Simulation summary

compound & space group & system & method & remark & result \\
\hline
monoclinic InGaAlSb$_3$ & Cm, #8 & neutral missing Sb atom (VSb) (next to 1 Al, 1 Ga and 2 In), 36-atom cell, from the pure elements & r2SCAN+rVV10 & doubtful: it includes the strain energy of another functional's geometry & energy of formation 2.8 eV \\
trigonal cesium nonachlorodibismuthate & P321, #150 & substitutional Pb impurity at the Bi site (PbBi), 1 in 4 & DFT (PBEsol) & - & cell parameter a 7.581 Å; length of lattice vector c 9.388 Å; mean dopant–neighbour distance over the 6 closest atoms 2.699 Å; relative change in volume per atom -1.190 % \\
calcium metagermanate perovskite & Pnma, #62 & substitutional S impurity at the O site (SO) (4-fold site), 1 in 24 & HSE06 hybrid DFT & - & computed largest spacing between adjacent energy levels near the Fermi level 3.014 eV; computed HOMO-LUMO gap 3.014 eV \\
Cu4MnTe4 & I-42m & - & DFT (PBEsol) & without LO-TO splitting & maximum zone-center phonon frequency (no LO-TO splitting) 215 cm⁻¹ \\
tetragonal Fe$_5$Pt$_3$PdNi(1 1 0) surface & P4mm, #99 & 5.6 Å film & r2SCAN meta-GGA & - & DOS within ~0.2 eV of E$_F$ 0.699 states/eV per atom; spin polarisation in the vicinity of the Fermi level -57.42 %; largest on-site spin moment 3.502 μB \\
tetragonal Hf$_4$TiC$_5$(1 0 0) surface & I4/m, #87 & 7.2 Å film & DFT (PBEsol) & - & surface energy per unit area 2.7 J/m2 \\
orthorhombic Pd$_4$AuSnAs$_2$ & Immm, #71 & - & DFT (PBEsol) & - & crystallographic density D$_x$ 11.03 g/cm^3; avg. NN distance r$_{NN}$ 2.606 Å; cell parameter a 3.319 Å; b 5.749 Å; length of lattice vector c 14.06 Å; average distance from Au to its 9 nearest neighbors 2.851 Å \\
trigonal Rh$_3$Ge$_2$ & P$\bar{3}$m1, #164 & substitutional Sn impurity at the Ge site (SnGe), 1 in 12 & HSE06 hybrid DFT & - & substitutional energy 0.7 eV \\